Calculated properties

| compound | symmetry | system | theory | remark | result |
|---|---|---|---|---|---|
| Sn(tBu)(NMe2)3 adsorbed on α-cristobalite SiO2(101) with 4.9 single silanols per nm² | - | coverage 0.61 per nm², intact | rev-vdW-DF2//r2SCAN+rVV10 | the same calculation in r2SCAN+rVV10 missed its lab check | adsorption energy E_ads (negative = exothermic) -1.24 eV |
| wurtzite AlN with In on 8.33% of the cation sites | - | stress-free, one quasi-random Al44In4N48 cell, uniform polarization reversal through the layered hexagonal structure | DFT-LDA | not checked against measurements | polarization reversal barrier 235.8 meV per formula unit; energy of the switched state referenced to the as-built state, dopants staying on the same sites 0.0 meV per formula unit; ½ΔP on switching, c-axis component 133.9 μC cm⁻² |
| epitaxial Fe strained to the in-plane lattice of Co(0001) | - | - | RPBE | the same calculation in r2SCAN+rVV10 missed its lab check on wetting | layer 1 addition energy per atom, relative to the equilibrium bulk metal (negative: wets) 0.20 eV; energy per atom to add ML 2, referenced to strain-free bulk metal 0.07 eV; energy per atom to add ML 3, referenced to strain-free bulk metal 0.12 eV; first-monolayer wetting energy per unit area relative to the bulk metal (negative = wetting) 0.57 J m-2; adsorption energy per atom of the first monolayer, free-atom reference (positive = exothermic) 4.07 eV; subsurface burial energy of the first monolayer, per atom (negative if burial is favored) -0.07 eV |
| pristine NiAl (110) facet | - | Si atom (in Cl3Si; bonded to 3 Cl, and to Ni of the surface) of reacted SiCl4 (split into Cl3Si (on Al and Ni) and Cl (on Al and Ni)), surface coverage 1.08 nm⁻² | r2SCAN on r2SCAN+rVV10 geometries | other products may be lower | net Bader charge of the silicon atom in the ground state 2.00 e; Bader atomic charge q(Si) in the core-hole final state, hole charge counted 1.24 e; extra electrons in the adsorbate's Bader volumes with the core hole relative to the ground state (overestimate of charge transfer) 1.05 |
| amorphous form of InGaZnO₄ | - | In atom (bonded to 6 O; to 5 O without the defect; 3.95 Å from the defect) at an O vacancy (charge +2; the missing O was bonded to 1 In, 1 Ga and 1 Zn; nearest metals Ga at 2.1 Å, Zn at 2.1 Å, In at 2.5 Å, Ga at 3.0 Å and Zn at 3.4 Å) | r2SCAN meta-GGA | such values missed their lab check, which had only other elements; a learned potential made the glass | ¹¹⁵In quadrupolar coupling constant C_Q -219 MHz; quadrupolar asymmetry parameter η_Q 0.54 |
| monoclinic hafnium oxide | P2₁/c, No. 14 | oxygen-site bromine, O site surrounded by 3 Hf atoms averaging 2.08 Å away, m_tot(q = +5) = 0 μB, m_tot(q = +4) = 1 μB | r2SCAN meta-GGA | it has rearranged away from the named sites; one charge is never the lowest (negative U); an unsure charge correction; one charge would lose its carrier to a band; the host also self-traps holes; such energies were too low in their lab check | vertical absorption energy for exciting a valence band electron to the defect at charge +5 1.36 eV |
| CrF₄(OH)(H₂O)²⁻ (aq) | - | octahedrally coordinated, quartet spin state | ωB97M-V/SMD//B3LYP-D4 with no outer waters | - | HOMO level -8.969 eV; ε_LUMO (orbital may be diffuse) 0.859 eV; continuum solvation energy -974.2 kJ mol⁻¹; dipole moment (origin at the center of mass) 8.93 D |
| monoclinic zirconia | - | hydrogen-vacancy pair (Hᵢ–Vac_Zr), C1 geometry, q = -3 | RPBE at r2SCAN's lattice | the structure may be metastable in r2SCAN | bond length r(H–O) in the defect centre 0.995 Å; H...O separation between the hydrogen of the defect and the closest acceptor it points towards 1.765 Å |
| surface reaction CHCHCHC(CH)CHC(ads) + O(ads) → CCHCHC(CH)CHC(ads) + OH(ads) on Rh(111) | - | - | rev-vdW-DF2 | not checked against measurements | reaction energy E_rxn, non-interacting separate adsorbates 0.15 eV |
| Si(111), with one CH3 on each top Si atom | - | band of the rock of CH3 bonded to Si (18 modes per cell), 1.2 nm² cell | GGA-PBEsol | not checked against measurements; rough, from few k-points | in-plane infrared intensity I_x + I_y per cell 3500 km/mol |
| polar o-Hf₀.₅Zr₀.₅O₂ with 6.25% of the cations replaced by Sc and 1.56% of the O sites left vacant as compensation | - | (111) epitaxial film, biaxial strain of -3%, alloy modelled by one Hf₁₅Zr₁₅Sc₂O₆₃ SQS, spatially uniform switching where the spacer layers turn polar and the polar layers turn into spacers | HSE06 on r2SCAN+rVV10 geometries | not checked against measurements | polarization reversal barrier 35.3 meV per formula unit |
| gas-phase reaction Si(CH3)3(N(CH3)2) + SiF(OSiH3)3 → SiF(CH3)3 + Si(OSiH3)3(N(CH3)2) | - | second reactant: a molecular model of a fluoride; surface modeled: silica | PW6B95-D3(BJ)//ωB97X-D3(BJ) | not checked against measurements | singlet TS enthalpy relative to isolated reactants (T = 298 K) 65.7 kJ mol⁻¹ |
| formation of [Te(HPO₄)(OH)₅]⁻ and H₂O from [TeO(OH)₅]⁻ and H₃PO₄ in aqueous media | - | ligand, in any protonation state: phosphate | r2SCAN-D4/SMD//B3LYP-D4 with no outer waters | not checked against measurements, and ωB97M-V/SMD's mean absolute error on binding constants is 8.1 log units | logarithmic equilibrium constant log K at 25 °C 8.6 |
| missing oxygen atom in amorphous In-Ga-Zn oxide with In, Ga and Zn in the atomic ratio 2:3:1 | - | average over 4 sites, each O site surrounded by 2 In + 2 Ga | HSE06 hybrid DFT | a learned potential made the glass; probably too shallow; leaves out levels buried in the valence band; some of its traps are shallow in r2SCAN, and may ionise in a larger cell | E_d − E_C (filled KS defect level), q = 0 -1.51 eV |
| amorphous phase of In-Ga-Zn-O with 1:1:4 cation stoichiometry | - | Zn atom (bonded to 4 O; 3.89 Å from the defect) at an O vacancy holding one H (charge +1; as H on metal; the missing O was bonded to 1 In and 2 Zn; nearest metals Zn at 1.8 Å, In at 2.0 Å, Zn at 3.0 Å, Zn at 3.1 Å and Ga at 3.1 Å) | LAK on r2SCAN geometries | such values missed their lab check; a learned potential made the glass | C_Q(⁶⁷Zn) 22.1 MHz |
| *NH₂ + *O → *NH + *OH on the mixed Al/Ir-terminated IrAl(110) surface | - | - | rev-vdW-DF2 | this method missed its lab check | E_a relative to separately adsorbed reactants 0.99 eV |